formula & symmetry & case & method & remark & result & measured \\
\hline
Y5InAl2 intermetallic & No. 69 & neutral In monovacancy, 32-atom host supercell, chemical potentials taken from the elemental phases & vdW-DF3-opt1 & doubtful: it includes the strain energy of another functional's geometry & defect formation enthalpy ΔHf 2.87 eV & - \\
VPt7 & I4/mmm & (100) surface, 5.8 Å film & HSE06 & - & work function Φ 5.38 eV & - \\
GaAl4As3Sb2 & No. 119 & - & PET-MAD-S 1.6 (machine-learned potential) & - & K0 60 GPa & - \\
Al2O3 & P21/c & (010) surface, 18.0 Å film & HSE06 & - & CBM depth below vacuum 3.54 eV & Al2O3 (phase not stated): electron affinity 1.35 eV \\
In2V2O7 & C2/m & (110) surface, 10.3 Å film & vdW-DF-cx & - & ionization potential 5.57 eV & - \\
CaMgCu & Pbcm & (100) surface, 17.1 Å film & PBEsol & - & surface energy γ 0.70 J/m² & - \\
cesium rubidium lithium bromide CsRbLi2Br4 & No. 38 & S dopant on a Br site (site 2 of 3), 1 in every 16 substituted & PBEsol & - & calculated widest band gap in the vicinity of the Fermi level 3.422 eV; calculated HOMO-LUMO energy gap ΔEHL 0.401 eV & - \\
manganese nitride MnN & No. 87 & (100) surface plane, t_film = 11.1 Å & PBEsol & - & work function Φ 4.78 eV & - \\
MgGe2I6 & No. 12 & - & rVV10 & - & E_form -0.95 eV atom⁻¹ & - \\
sodium strontium cobalt oxide Na2SrCoO4 & No. 82 & (100) surface plane, t_film = 11.4 Å & r2SCAN & - & ionization potential 5.11 eV & - \\
AuInBi intermetallic & No. 156 & - & WC & doubtful & DOS within ~0.2 eV of EF 0.401 states/eV per atom & - \\
Heusler TiCo2Al & No. 225 & Ta dopant on a Co site, 6.25% Ta-doped & PBEsol+DMFT & - & largest long-lived d-shell local moment in the paramagnetic state 0.340 μ_B; max. d-shell μ_inst 1.588 μ_B & - \\
WMoSSe3 & No. 187 & Nb dopant on a Mo site, 1 in every 6 substituted & r2SCAN+rVV10 & doubtful & M_tot per cell 0.234 μ_B; max. atomic spin moment ms 0.060 μ_B & - \\
NbRuCu intermetallic & No. 107 & Ti dopant on a Nb site, 1 in every 9 substituted & r2SCAN+SOC & - & DOS within ~0.4 eV of EF 0.456 states/eV per atom & - \\
barium magnesium fluoride Ba2MgF6 & No. 164 & - & GW (G₀W₀@r2SCAN) & - & calculated widest band gap in the vicinity of the Fermi level 11.06 eV; calculated HOMO-LUMO energy gap ΔEHL 11.06 eV & - \\
lead tin telluride PbSn2Te3 & No. 71 & (010) surface plane, t_film = 9.5 Å & HSE06 & - & ionization potential 4.44 eV & - \\
barium thallium sulfide BaTl2S2 & No. 166 & Zn dopant on a Tl site, 1 in every 14 substituted & LDA & doubtful: it includes the strain energy of another functional's geometry & substitutional energy 1.16 eV & - \\
ordered Mg0.8Zn0.2Cu(110) & No. 123 & t_film = 8.7 Å & PBEsol & - & DOS within ~0.2 eV of EF 0.387 states/eV per atom & - \\
Ga7N2P2As3 & No. 1 & neutral N on the P site (site 1 of 2), 28-atom host supercell, chemical potentials taken from the elemental phases & SevenNet-0 (machine-learned potential) & - & defect formation enthalpy ΔHf 1.21 eV & - \\
molybdenum boride Mo3B4 & No. 71 & - & PBEsol & - & DOS within ~0.4 eV of EF 0.411 states/eV per atom & - \\
lanthanum yttrium gallium nitride La2YGaN & No. 123 & neutral Y interstitial, 30-atom host supercell, chemical potentials taken from the elemental phases & r2SCAN+SOC & doubtful: it includes the strain energy of another functional's geometry & defect formation enthalpy ΔHf 3.71 eV & - \\
Mg3Cd3S4Te2 & No. 156 & neutral Cd monovacancy (next to 3 S and 1 Te), 48-atom host supercell, chemical potentials taken from the elemental phases & PBEsol & - & defect formation enthalpy ΔHf 2.49 eV & - \\
Ca6AuZn5 intermetallic & No. 65 & - & PET-OMat-S (machine-learned potential) & without LO-TO splitting & highest-frequency Γ mode without LO–TO splitting 188 cm⁻¹ & - \\
InAl2P2Sb(100) & No. 119 & t_film = 6.2 Å & HSE06 & - & CBM depth below vacuum 4.71 eV & - \\
ordered ZrS1.5Se0.5 & - & Cl dopant on a S site (site 1 of 3) in a sheet, 1 in every 18 substituted & HSE06 & doubtful: it includes the strain energy of another functional's geometry & substitutional energy -0.09 eV & - \\
cadmium bromide CdBr2 & No. 166 & isolated sheet, layer count 2 & r2SCAN+rVV10 & - & electron effective mass 0.32 m₀ & - \\
calcium rhodium gallium silicide CaRh2GaSi & No. 129 & (100) surface plane, t_film = 8.2 Å & SOGGA & - & calculated energy band gap 0.00 eV & - \\
KNa2NiO2 & I4/mmm & Sn substituting for Ni, 1 in 5 & HSE06 & doubtful: it relaxed to a cell whose proportions differ from the given one's by over 8% & DOS within ~0.4 eV of EF 0.002 states/eV per atom; M_tot per cell 5 μ_B; max. atomic spin moment ms 0.966 μ_B & - \\
Mg2Cd3S3Se2(11-20) & No. 160 & t_film = 4.1 Å & r2SCAN & - & calculated direct band gap 2.837 eV & - \\
Au4Ag3 & Immm & - & PET-OMAD-S (machine-learned potential) & - & softest optical mode frequency at q = 0 (negative if unstable) 38.80 cm⁻¹ & - \\
Pt4Cu & I4/m & (110) surface, 4.3 Å film & CHGNet 0.3.0 (machine-learned potential) & - & surface energy γ 1.47 J/m² & - \\
BaCuSeF(100) & No. 129 & t_film = 4.2 Å & HISS+SOC & - & calculated energy band gap 2.31 eV & BaCuSeF (P4/nmm): band gap 3.0 eV (298 K, bulk sample, undoped) \\